compound	case	functional	density of states N(E) averaged over approximately E_F ± 0.2 eV [states/eV per atom]	spin polarisation near the Fermi level [%]	max. atomic spin moment m_s [Bohr magnetons]
MnPtCuAl	(110) film, about 11 Å thick	DFT (r2SCAN)	0.402	-15.20	4.272